## monoclinic Ba3PtCrO6 (barium platinum chromium oxide) in C2/c
PBE+U results
maximum site-projected spin moment: 3.670 Bohr magnetons